First-principles data

- rhombohedral BaRh3PbP2 [R-3m]: r2SCAN meta-GGA atomic volume 22.7 A^3/atom
- orthorhombic Y2CuInSe4 [Cmcm]: HSE06 hybrid DFT calculated Eg^dir 1.53 eV
- trigonal La2Mg3Bi4 [P-3m1]: GGA-PBE density 6.43 g cm⁻³, formation energy with respect to competing phases 18 meV atom⁻¹, crystal binding energy relative to isolated atoms 3.14 eV per atom
- orthorhombic CsLaSn [Pnma]: r2SCAN meta-GGA atomic volume 42.6 A^3/atom
- tetragonal MgAg2Sn [I4/mmm]: GGA-PBE atomic volume 20.2 A^3/atom
- monoclinic Pm2O3 [C2/m], temperature: 1600: PET-OMat average coefficient of linear thermal expansion between 300 K and 1600 K from MD simulations using a universal machine-learning potential 13.7 ×10⁻⁶ K⁻¹, thermal expansion anisotropy (max − min over the cell axes) from 300 K to 1600 K in MD with a universal interatomic potential 4.4 ×10⁻⁶ K⁻¹
- cubic YPt2In [Fm-3m]: r2SCAN meta-GGA density 12.76 g cm⁻³, crystal binding energy relative to isolated atoms 5.46 eV per atom, N(EF) 0.42 per eV per atom
- CoNi5 [C2/m]: r2SCAN meta-GGA largest atomic magnetic moment 2.00 μB, saturation magnetization 1.01 T, absolute spin polarisation at the Fermi level 67 %, magnetic energy difference ΔE = E_other − EFM (lowest-energy other order) 69 meV per magnetic atom